Simulation summary

[r2SCAN] PbB4O7 (Pmn21): principal component of the electric field gradient at the lead site = -7.84 ×10²¹ V/m², electric field gradient asymmetry η at the lead nucleus = 0.76
[r2SCAN+rVV10] KSn(C2O4)F (P2_1/c): principal component of the electric field gradient at the fluorine site = 8.10 ×10²¹ V/m², electric field gradient asymmetry η at the fluorine nucleus = 0.32